Calculated properties

| Formula | Symmetry | Case | Method | Remark | Result |
|---|---|---|---|---|---|
| V3Te | Pm-3n | selenium replacing tellurium, 1 in 8 | r2SCAN | - | lattice parameter a 4.861 angstrom; mean distance between the dopant and its 12 nearest neighbours 2.664 angstrom; relative variation of the volume per atom -1.328 % |
| RhCo | P4/mmm | (101) surface, 10.5 Å film | PBEsol+SOC | doubtful: it includes the strain energy of another functional's geometry | surface energy per unit area 2.27 J m-2 |
| CsSnTe2S | P-1 | chlorine replacing sulfur, 1 in 6 | PBEsol | - | calculated E_gap (HOMO-LUMO) 0.000 eV |
| Mn3Fe2Co | Cmm2 | - | MACE-MPA-0 (machine-learned potential) | - | bulk modulus 108 GPa |
| Pd3Au8 | C2/m | neutral Pd vacancy (next to 11 Au and 1 Pd), 33-atom cell | PBEsol | - | N(E) within ~0.4 eV of EF 0.337 states/eV per atom |
| Ti4NbCN4 | I4/mmm | (001) surface, 10.6 Å film | HSE06 | - | calculated electronic band gap 0.00 eV |
| Y6TaNbO14 | C2/m | neutral vacancy on the oxygen sublattice (site 1 of 5), 44-atom cell | PBEsol+DMFT | - | largest lasting magnetic moment of any d shell in the paramagnetic regime 0.066 Bohr magnetons; largest instantaneous d-shell magnetic moment 1.399 Bohr magnetons |
| ZrNi3Ge2 | P63/mmc | (10-10) surface, 6.8 Å film | r2SCAN | - | mean distance to the closest neighbouring atom 2.416 angstrom; extent of the slab's atomic coordinates along the surface normal 5.677 angstrom; min. internuclear distance 2.307 angstrom |